First-principles data

| crystal | space group | theory | formation energy per atom [eV/atom] |
|---|---|---|---|
| C$_{12}$H$_{16}$Cl$_4$N$_2$Pd | #12 | r2SCAN+rVV10 | -0.24 |